Computed values

reaction Ru(chd)(CO)* → Ru(CO)* + chd* on Ru(10-11), chd: 1,3-cyclohexadiene / r²SCAN+rVV10//rev-vdW-DF2 (remark: the same calculation in rev-vdW-DF2 missed its lab check; close to its periodic image, so may depend on the cell's size; the barrier may be too low, as DFT didn't follow the whole path; DFT didn't follow the whole path) / activation energy from the adsorbed reactant: 1.43 eV
CH3C(CH2)NCHCNC(ads) → CH3C(CH2)NCHC(ads) + CN(ads) on δ-Ni2Si(100) with Ni termination, axes b < a < c / r²SCAN+rVV10//rev-vdW-DF2 (remark: the same calculation in rev-vdW-DF2 missed its lab check) / activation energy from the adsorbed reactant: 0.82 eV
H-transfer step from adsorbed CHC(C)O to the Mo(321) surface, CHC(C)O* → CC(C)O* + H* / rev-vdW-DF2 (remark: this method missed its lab check) / activation energy from the adsorbed reactant: 0.95 eV
the reaction Cu(CF3C(O)CC(CF3)O)* → Cu* + CF3C(O)CC(CF3)O* on Al-terminated θ-CuAl2(001) / RPBE//rev-vdW-DF2 / activation energy from the adsorbed reactant: 0.60 eV
O-transfer step from adsorbed HCHO to the Rh(211) surface, HCHO* → CH2* + O* / r²SCAN+rVV10//rev-vdW-DF2 (remark: the same calculation in rev-vdW-DF2 missed its lab check; the slab's lower magnetic state isn't used) / activation energy from the adsorbed reactant: 0.92 eV / ETS − E(gas-phase reactant): -0.74 eV
elementary step CCHCHCHCHC* → 2CHCHC* on the Ir(111) surface / r²SCAN+rVV10//rev-vdW-DF2 (remark: the same calculation in rev-vdW-DF2 missed its lab check) / activation energy from the adsorbed reactant: 1.67 eV
reaction Al(C2H5)* → Al* + C2H5* on Al-terminated Al3Ti(110) / rev-vdW-DF2 (remark: this method missed its lab check) / activation energy from the adsorbed reactant: 1.06 eV
SiClN(CH3)2(a) → SiN(CH3)2(a) + Cl(a) on the Si-terminated (111) face of TiSi2, Strukturbericht C54 / optB88-vdW//rev-vdW-DF2 (remark: the same calculation in rev-vdW-DF2 missed its lab check) / activation energy from the adsorbed reactant: 0.57 eV
fluorine loss from adsorbed SiFI (SiFI* → SiI* + F*) on the Ni/Si-terminated NiSi(010) slab with bulk axes b < a < c / rev-vdW-DF2 (remark: this method missed its lab check; a much lower path may exist) / activation energy from the adsorbed reactant: 1.17 eV
decomposition of adsorbed Ni(CH2CHCH2)2 to adsorbed Ni(CH2CHCH2) and adsorbed CH2CHCH2 on Al/Ni-terminated NiAl(110) / optB88-vdW//rev-vdW-DF2 (remark: the same calculation in rev-vdW-DF2 missed its lab check) / activation energy from the adsorbed reactant: 0.04 eV / ETS − E(gas-phase reactant): -0.96 eV
surface-mediated loss of the N(CH3)2 ligand, Ti(N(CH3)2)* → Ti* + N(CH3)2*, on N/Ti-terminated TiN(100) / r²SCAN+rVV10//rev-vdW-DF2 (remark: the same calculation in rev-vdW-DF2 missed its lab check; an earlier saddle may be higher; the top lies below the separated reactants or products) / activation energy from the adsorbed reactant: 1.44 eV
H2O(a) → OH(a) + H(a) on the Si-terminated (10-12) face of TaSi2 / rev-vdW-DF2 (remark: this method missed its lab check; the surface itself rearranges) / activation energy from the adsorbed reactant: 0.41 eV / ETS − E(gas-phase reactant): -0.03 eV
the reaction CCCCC* → CCC* + C2* on Al/Sc-terminated Al3Sc(111) / RPBE//rev-vdW-DF2 (remark: the surface itself rearranges) / activation energy from the adsorbed reactant: 1.50 eV
the reaction HCO* → CH* + O* on Mo/Si-terminated tetragonal MoSi2(110) / optB88-vdW//rev-vdW-DF2 (remark: the same calculation in rev-vdW-DF2 missed its lab check) / activation energy from the adsorbed reactant: 0.42 eV
reaction MoHCp2* → MoCp2* + H* on Si-terminated Mo3Si(110) / optB88-vdW//rev-vdW-DF2 (remark: the same calculation in rev-vdW-DF2 missed its lab check) / activation energy from the adsorbed reactant: 0.49 eV
surface reaction Al(acac)I2(ads) → AlI2(ads) + acac(ads) on CoAl(110) with Al/Co termination, acac: acetylacetonate / optB88-vdW//rev-vdW-DF2 (remark: the same calculation in rev-vdW-DF2 missed its lab check; an adsorbate has partly split; the program warned about an electronic state; the barrier may be far too high, as the path may not begin at the reactant's lowest pose) / activation energy from the adsorbed reactant: 1.55 eV
reaction (EtCp)* → cyclo[C(CHCH3)CHCHCHCH]* + H* on Ru/Si-terminated CsCl-type RuSi(110) / r²SCAN+rVV10//rev-vdW-DF2 (remark: the same calculation in rev-vdW-DF2 missed its lab check) / activation energy from the adsorbed reactant: 0.62 eV
CH3Cl_ad → CH3_ad + Cl_ad on Al-terminated γ-TiAl (110) / RPBE//rev-vdW-DF2 (remark: may include the slab's own magnetism; the program warned about an electronic state) / activation energy from the adsorbed reactant: 0.89 eV / ETS − E(gas-phase reactant): 0.92 eV
decomposition of adsorbed TaI2 to adsorbed TaI and adsorbed I on the nitrogen-terminated (10-11) face of ε-TaN / rev-vdW-DF2 (remark: this method missed its lab check) / activation energy from the adsorbed reactant: 0.12 eV
CHCHCC* dissociation to CCHCC* + H* on Si-terminated PtSi(011) (cell axes ordered b < a < c) / RPBE//rev-vdW-DF2 / activation energy from the adsorbed reactant: 2.10 eV
decomposition of adsorbed SiH3CH3 to adsorbed CH3 and adsorbed SiH3 on Co/Si-terminated CoSi(100) / RPBE//rev-vdW-DF2 (remark: it probably has a faster way to split) / activation energy from the adsorbed reactant: 1.07 eV / ETS − E(gas-phase reactant): 0.55 eV
H-transfer step from adsorbed CH3CH2C(O)CHCHCHCH to the Ni(111) surface, CH3CH2C(O)CHCHCHCH* → CH3CHC(O)CHCHCHCH* + H* / optB88-vdW//rev-vdW-DF2 (remark: the same calculation in rev-vdW-DF2 missed its lab check) / activation energy from the adsorbed reactant: 0.48 eV
F-transfer step from adsorbed SiHF3 to the W(110) surface, SiHF3* → SiHF2* + F* / RPBE//rev-vdW-DF2 (remark: it probably has a faster way to split; the saddle is mainly another motion than the bond's breaking; the reactant is unbound in this method, so this means little) / activation energy from the adsorbed reactant: 0.62 eV
fragmentation of cyclo[C(CH2CH3)(SiH3)CHCHCHCH] into ethylcyclopentadienyl and SiH3 (all species adsorbed) on the (011) plane of IrSi (Si termination, axes ordered b < a < c) / RPBE//rev-vdW-DF2 (remark: a much lower path may exist; it probably has a faster way to split; further bonds break past the saddle) / activation energy from the adsorbed reactant: 0.62 eV / ETS − E(gas-phase reactant): 0.50 eV
reaction Al(C2H5)2(acac)* → Al(C2H5)2* + acac* on Al-terminated RuAl(100), acac: acetylacetonate / r²SCAN+rVV10//rev-vdW-DF2 (remark: the same calculation in rev-vdW-DF2 missed its lab check; only an estimate, as no saddle converged) / activation energy from the adsorbed reactant: 2.32 eV / ETS − E(gas-phase reactant): -0.41 eV
Ta(C2H5)(CH3)3Cl(a) → Ta(C2H4)(CH3)3Cl(a) + H(a) on the Al-terminated (110) face of Al3Ta / r²SCAN+rVV10//rev-vdW-DF2 (remark: the same calculation in rev-vdW-DF2 missed its lab check; the barrier may be far too high, as the path may not begin at the reactant's lowest pose; further bonds break past the saddle) / activation energy from the adsorbed reactant: 0.91 eV